Computed values

r2SCAN+rVV10 gives Gd<sub>2</sub>ICl<sub>5</sub> (Pm) a net magnetic moment of 1.75 μB per atom.
r2SCAN+rVV10 gives C4H2Cl2N4O3 (P21/c) an electron mass (at 9° from the normal to the ab plane) of 14 m_e.
r²SCAN gives Y<sub>3</sub>GeO<sub>2</sub> (Immm) a unscreened plasma energy of free electrons of 4.09 eV, a least unscreened plasma energy over polarisations of 3.35 eV, a lowest plasmon of 11.03 eV, a sunlight absorbed by an opaque piece of 54 %, a daylight through a 10 nm film of 55 % and a width of hyperbolic range of 0.00 eV.
r²SCAN predicts that Sr2Au3P (Pmm2) has a resistivity times mean free path along worst axis of 42.1 ×10⁻¹⁶ Ω m².
r2SCAN+U predicts that CaAcPuO<sub>6</sub> (P-31c) has a largest spin moment within a sphere of 1.25 μB.
r²SCAN gives Ca<sub>2</sub>PtIrO<sub>6</sub> (C2/m) a gap slope with pressure of -1.9 meV/GPa, a theoretical gap slope with log volume of 0.33 eV, a theoretical least direct gap slope with log volume of 0.25 eV, a log moment slope with log volume of 0.25 and a hydrostatic bulk modulus of 173 GPa.
r²SCAN gives ZnGeAsP (R3m) a field gradient Vzz (Zn) of 8.81 ×10²¹ V/m², a field gradient's asymmetry (Zn) of 0.00, a quadrupole coupling size (Zn) of 26.0 MHz, a highest NQR line (Zn) of 7.80 MHz, a field gradient Vzz (Ge) of -8.31 ×10²¹ V/m² and a field gradient's asymmetry (Ge) of 0.00.
r²SCAN gives Na<sub>2</sub>Sr<sub>2</sub>Tl (I4/mmm) a plasma frequency of 3.95 eV, a rms Fermi velocity of 6.29 ×10⁵ m/s, a resistivity times mean free path of 21.1 ×10⁻¹⁶ Ω m², a lowest plasma frequency of 3.84 eV, a highest plasma frequency of 4.00 eV and a resistivity times mean free path along best axis of 20.7 ×10⁻¹⁶ Ω m².